When Hf$_{2}$S$_{3}$Se in No. 156 is calculated with PBE+D3(BJ), the second-order elastic constant C$_{13}$ is 8.25 GPa, the second-order elastic constant C$_{33}$ is 43.53 GPa, the second-order elastic constant C$_{44}$ is 12.35 GPa and the Poisson's ratio (Voigt–Reuss–Hill average) is 0.209.

We ran RPBE on In$_{2}$PAs in No. 115 ([110]–[001] shear strain: +1.2%) (remark: without LO-TO splitting) and found that its highest Γ-point phonon frequency is 275 cm⁻¹.

We ran rev-vdW-DF2 on WMoSe2Te2 in P3m1 (+0.75% uniaxial strain along [11-20]) and found that its a is 3.421 Å, its unit-cell parameter c is 13.57 Å, its mass density is 8.331 g/cc, its mean NN distance is 2.612 Å, its shortest W nearest-neighbour distance is 2.560 Å and its longest W bond length in the first coordination shell is 2.729 Å.

We ran GGA-PBE on Nb$_{2}$TaCN$_{2}$ in No. 156 and found that its volume is 11 Å³ per atom.